rev-vdW-DF2 predicts that the reaction IrCp(CO)2* + O* → Ir(CO)2* + cyclo[CH(O)CHCHCHCH]* on Ir(100) (remark: a much lower path may exist) has an Ir–C distance in the transition state, breaking bond of 2.74 angstrom, a C···O distance in the TS geometry (bond making) of 2.03 angstrom, a transition-state imaginary-mode wavenumber with immobile slab atoms, sign dropped of 244 cm-1, a q_Bader(ads) at the TS of -0.77 e and a zero-point energy correction to the forward activation energy of -0.04 eV.